First-principles data

| compound | symmetry | case | method | on-site IFC of P (softest axis) [eV/Å²] | on-site force constant of P along the intermediate principal axis [eV/Å²] | on-site IFC of P (stiffest axis) [eV/Å²] |
|---|---|---|---|---|---|---|
| α-gallium sesquioxide | #167 | P_{O}, q = +5, P displaced from the lattice site on relaxation, similar to a vacancy–interstitial complex | hybrid DFT (HSE06) | 6.0 | 38.4 | 53.9 |